First-principles data

We ran r²SCAN on Si2P2H7 (P-1) and found that its mean atomic volume is 15.4 Å3/atom. When NaBa2AlO4 (P213) is calculated with r²SCAN, the mean atomic volume is 16.5 Å3/atom. We ran r²SCAN+rVV10 on MgIn10Se10S6 (R-3m) and found that its mean atomic volume is 25.0 Å3/atom. When beta-HfMo2O8 (C2/c) is calculated with HSE, the mean atomic volume is 13.0 Å3/atom.